Calculated properties

We ran WC on SnInCa (P63/mmc, hexagonal) (remark: doubtful) and found that its DOS near EF (about ±0.2 eV) is 0.357 states/eV per atom.
When BiCu3 (P63/mmc, hexagonal) is calculated with PBEsol, the DOS near EF (about ±0.2 eV) is 0.300 states/eV per atom.
We ran PBEsol on GaPt2YCa (Imm2, orthorhombic) and found that its DOS near EF (about ±0.2 eV) is 0.646 states/eV per atom, its GH is 39.18 GPa, its modulus of elasticity (Hill average) is 104.7 GPa, its isotropic Poisson ratio (VRH) is 0.336, its polycrystalline longitudinal elastic wave velocity vl is 4.061 km/s and its transverse elastic wave velocity in the polycrystal is 2.018 km/s.
We ran r²SCAN on Sn4CSi3 (Amm2) and found that its DOS near EF (about ±0.2 eV) is 0.082 states/eV per atom.